Simulation summary

According to DFT-PBEsol, a (100)-oriented surface of CoMoNi2Si5 [Imm2] (t_film = 7.6 Å) has a WF of 4.62 eV. According to DFT-r2SCAN, the (11-20) surface of KAsSeO6 [P312] (4.8 Å film) has a calculated E_g^dir of 3.283 eV. According to MACE-MPA-0 (machine-learned potential), a (100)-oriented surface of Hf2In5 [P4/mbm] (t_film = 5.1 Å) has a surface formation energy of 0.87 J m-2. At the HISS level, substitutional Ga on the Al site (site 1 of 4) in Al4As3In2Sb3 [Cm] (12.5% Ga doping) shows a calculated largest gap near E_F of 1.375 eV and a calculated energy gap between occupied and unoccupied states of 1.375 eV. According to DFT (LDA), a (0001)-oriented surface of Cu2Rh2Zn3 [R-3m] (t_film = 18.1 Å) has an electronic DOS in a window of about ±0.2 eV centered on the Fermi energy of 0.505 states/eV per atom. According to OFR2, the (11-20) surface of Hg2ZnTe3 [P3m1] (9.0 Å film) has a calculated E_g^dir of 1.055 eV. According to TPSS, the (001) surface of MgB4 [Pnma] (14.8 Å film) has a WF of 3.58 eV. At the DFT-HSE06 level, a (110)-oriented surface of OSY [Cmce] (t_film = 7.7 Å) shows an IP of 5.09 eV.